Calculations on rhombohedral PdZnF6 (R-3, No. 148) (at 600 K) with r²SCAN yield a median free path of the heat carriers of 10 nm, a median phonon group velocity (heat-carrying modes) of 2.9 km s⁻¹ and a κ-weighted median phonon relaxation time of 3.5 ps. Calculations on mobile holes (h⁺) in orthorhombic MgCa3O4 (Cmmm, No. 65) with r2SCAN + spin-orbit coupling yield a highest power factor normalised by the relaxation time at 300 K of 18 ×10¹⁰ W/(m K² s), a highest power factor normalised by the relaxation time at 600 K of 49 ×10¹⁰ W/(m K² s) and a highest power factor normalised by the relaxation time at 900 K of 72 ×10¹⁰ W/(m K² s). With r2SCAN+rVV10, we obtain for rhombohedral Ge5Te6 (R-3m, No. 166) a mean force-constant self-term for Ge of 61 N/m and a mean force-constant self-term for Te of 77 N/m. With HSE06 + spin-orbit coupling, we obtain for negative charge carriers (e⁻) in orthorhombic PdSr2F6 (Cmce, No. 64) (remark: The electrons are so heavy that they may hop rather than move in bands, which the calculation assumes) a Seebeck coefficient at 300 K and a carrier concentration of 1e+18 cm⁻³ of -823 uV/K, a Seebeck coefficient at 300 K and a carrier concentration of 1e+19 cm⁻³ of -625 uV/K, a Seebeck coefficient at 300 K and a carrier concentration of 1e+20 cm⁻³ of -426 uV/K and a Seebeck coefficient at 300 K and a carrier concentration of 1e+21 cm⁻³ of -223 uV/K.